| Formula | Case | Functional | Remark | Result |
|---|---|---|---|---|
| Zn at the Σ19 (331)[1-10] symmetric tilt grain boundary in fcc Cu | one solute atom per 1.11 nm² | RPBE | the same calculation in r2SCAN missed its lab check | minimum segregation energy over all sites, relative to a substitutional site in bulk Cu (negative if bound) -0.06 eV |
| Mg segregated to the coincidence interface between Cu(111) and N-terminated wurtzite AlN(000-1) | one solute atom per 0.72 nm², with AlN strained -2.2% and -2.2% to fit a 13:9 surface-cell match at 13.9° rotation | RPBE | not checked against measurements; an idealized interface, with no sites tried inside the AlN; the cell's two interfaces act on each other across the thin layer | minimum segregation energy over all sites, relative to a substitutional site in bulk Cu (negative if bound) -1.58 eV |
| Cl at the coincidence interface of Cu(111) with Mo(110) | one solute atom per 1.11 nm², matched at 10:8 surface cells, rotated by 5.3°, Mo strained by 0.3% and -1.7% | RPBE | not checked against measurements; an idealized interface, with no sites tried inside the Mo | minimum segregation energy over all sites, relative to a substitutional site in bulk Cu (negative if bound) -0.52 eV |
| Fe solute atom at a CSL interface of Cu(111) and Ru(0001) | one solute per 0.72 nm² of interface, lattice-matched at 13:12 surface cells with a 16.1° twist, mismatch strain of -2.7% and -2.7% taken up by Ru | RPBE | not checked against measurements; an idealized interface, with no sites tried inside the Ru | minimum segregation energy over all sites, relative to a substitutional site in bulk Cu (negative if bound) -0.42 eV |
| Os at the Cu(111)/β-Si₃N₄(0001) coincidence interface | one solute atom per 0.50 nm², with Si₃N₄ strained -0.3% and -0.3% to fit a 9:1 surface-cell match at 0° rotation | PBEsol | not checked against measurements; an idealized interface, with no sites tried inside the Si3N4 | minimum segregation energy over all sites, relative to a substitutional site in bulk Cu (negative if bound) -0.39 eV |
| Se at the coincidence-site-lattice interface Cu(111)/bcc Ta(110) | one solute per 0.78 nm² of interface, lattice-matched at 14:10 surface cells with a 10.2° twist, mismatch strain of 3.1% and -2.7% taken up by Ta | r2SCAN | not checked against measurements; an idealized interface, with no sites tried inside the Ta | minimum segregation energy over all sites, relative to a substitutional site in bulk Cu (negative if bound) -0.86 eV |
| V at the coincidence interface of Cu(111) with Ti-terminated TiN(111) | substituting on the most compressed Cu site, one solute atom per 0.66 nm², matched at 4:3 surface cells, rotated by 30°, TiN strained by -2.4% and -2.4% | r2SCAN | not checked against measurements; an idealized interface, with no sites tried inside the TiN | solute binding energy relative to a substitutional site in bulk Cu, negative if bound -0.07 eV |
| Ta at the coincidence interface of Cu(111) with Ta-terminated trigonal Ta2N(0001) | one solute atom per 0.72 nm², with Ta₂N strained -1.2% and -1.2% to fit a 13:9 surface-cell match at 13.9° rotation | PBEsol | not checked against measurements; an idealized interface, with no sites tried inside the Ta2N | minimum segregation energy over all sites, relative to a substitutional site in bulk Cu (negative if bound) -0.60 eV |
| In at the coincidence interface of Cu(111) with two sheets of graphene | one solute per 0.66 nm² of interface, 12:13 surface-cell match, rotation angle 16.1°, graphene under -1.5% and -1.5% in-plane strain | r²SCAN+rVV10 | not checked against measurements; an idealized interface, with no sites tried inside the graphene | minimum segregation energy over all sites, relative to a substitutional site in bulk Cu (negative if bound) -0.96 eV |
| Ga at the Cu/SiO₂ coincidence phase boundary, (111) plane of Cu against the O-terminated (0001) plane of α-quartz SiO₂ | one solute atom per 0.66 nm², with SiO₂ strained 2.8% and 2.8% to fit a 4:1 surface-cell match at 0° rotation | PBEsol | not checked against measurements; an idealized interface, with no sites tried inside the SiO2 | minimum segregation energy over all sites, relative to a substitutional site in bulk Cu (negative if bound) -0.48 eV |
| Al at the Cu(111)/α-Al₂O₃(0001) coincidence interface with O-terminated α-Al₂O₃ | on the most loosely packed Cu site, 0.72 nm²/solute, 13:4 matched surface cells, rotated 13.9°, Al₂O₃ strained by -4.2%/-4.2% | r2SCAN | not checked against measurements; an idealized interface, with no sites tried inside the Al2O3; a lower, rearranged form isn't counted; it has slipped into the other material's first layer; the host has moments that may be an artifact | solute binding energy relative to a substitutional site in bulk Cu, negative if bound -0.04 eV |
| interfacial V in the Cu(111)/Ta-TaN(0001) coincidence interface (Ta-terminated TaN, WC structure type) | one solute atom per 0.66 nm², with TaN strained -0.6% and -0.6% to fit a 4:3 surface-cell match at 30° rotation | RPBE | not checked against measurements; an idealized interface, with no sites tried inside the TaN | minimum segregation energy over all sites, relative to a substitutional site in bulk Cu (negative if bound) -0.51 eV |
| Ga at the coincidence interface of Cu(111) with Si-terminated 3C-SiC(111) | substituting on the most compressed Cu site, one solute atom per 0.72 nm², matched at 13:9 surface cells, rotated by 13.9°, SiC strained by -1.4% and -1.4% | r2SCAN | not checked against measurements; an idealized interface, with no sites tried inside the SiC | solute binding energy relative to a substitutional site in bulk Cu, negative if bound 0.01 eV |
| Ag at the coincidence interface of Cu(111) with two sheets of 2H-MoS2 | one solute atom per 1.04 nm², matched at 19:12 surface cells, rotated by 6.6°, MoS2 strained by -0.2% and -0.2% | r²SCAN+rVV10 | not checked against measurements; an idealized interface, with no sites tried inside the MoS2 | minimum segregation energy over all sites, relative to a substitutional site in bulk Cu (negative if bound) -0.24 eV |